Computed values

| Crystal | Symmetry | Case | Theory | Remark | Result | measured |
|---|---|---|---|---|---|---|
| ordered Sn2.5Ge1.5Pb | Cm | - | PBE+D3(BJ) | doubtful: it includes the strain energy of another functional's geometry | formation energy 0.13 eV atom⁻¹ | - |
| AlSc5GaN7 | Cm | - | PET-OMat-S+D3(BJ) (machine-learned potential) | - | average volume per atom 10.6 A^3/atom | - |
| ringwoodite (dimagnesium silicate) | - | -0.8% uniaxial strain along [110] | LDA | - | theoretical E_g^dir 5.173 eV | unstrained Mg2SiO4 (forsterite, Pnma): band gap = 8.7 eV (300 K, normal-incidence specular reflectance) |
| ordered Cd0.25Zn0.75S0.5Te0.5 | P-4m2 | +1.6% biaxial strain in the (001) plane | CHGNet 0.3.0 (machine-learned potential) | doubtful: it relaxed to a cell whose proportions differ from the given one's by over 8% | strain energy E_s 1.045 meV/atom; mean biaxial stress (tension positive) 0.359 GPa | - |